| Crystal | Case | Method | Remark | Result |
|---|---|---|---|---|
| tetragonal Y₂BiO₂(001)/cubic Laves phase YPt₂(100) interface | - | r2SCAN+rVV10 | - | work of separation 2.75 J/m²; smallest cross-interface atomic separation 2.96 Å; work function difference (Y₂BiO₂ minus YPt₂) -0.33 eV |
| trigonal Pr₂O₃(0001) covered by tetragonal ScVO₄(100) | - | r2SCAN+rVV10 with HSE06 band edges | 4f levels left out | VBO (ScVO₄ − Pr₂O₃) -1.20 eV; CBO (ScVO₄ − Pr₂O₃) -2.25 eV |
| antimony occupying Ge or Si lattice sites at the interface of germanium on (001)-oriented silicon | 1.69×10¹⁴ atoms/cm² | DFT (r2SCAN) | - | segregation energy from bulk Si 0.04 eV; segregation energy from bulk Ge -0.16 eV; impurity energy in bulk germanium relative to bulk silicon 0.20 eV |
| Pmmn TaNi3(010) on I41/amd NbBO4(110) | - | r2SCAN+rVV10 with HSE06 band edges | this method failed a lab check: a barrier's change between two metals on one substrate | n-type Schottky barrier height 0.46 eV; p-type Schottky barrier height 3.84 eV |
| R-3c Al2O3(0001) on monolayer InSe | - | r2SCAN+rVV10 | an idealized interface; this method failed its lab check | inverse interface capacitance 1/C_i (ions relaxed) -0.2 m²/F; relaxed-ion interfacial contribution to the equivalent oxide thickness -0.1 Å |
| cubic AlAs(110)/tetragonal InGaAs₂(100) [zincblende (110)] interface, fit 3 | - | r2SCAN+rVV10 | - | work of separation 0.99 J/m²; min. cross-interface atomic distance 2.45 Å; interfacial dipole -0.06 eV |
| antifluorite K₂Te(111) covered by tetragonal Ba₂HfS₄(001) | - | r2SCAN+rVV10 with HSE06 band edges | - | VBO (Ba₂HfS₄ − K₂Te) 0.02 eV; CBO (Ba₂HfS₄ − K₂Te) -1.14 eV |
| triclinic Ca₂V₂O₇(100)/monoclinic HgCdO₂(111̄) interface | - | r2SCAN+rVV10 | - | work of separation 0.82 J/m²; smallest cross-interface atomic separation 2.34 Å; interfacial dipole 0.43 eV |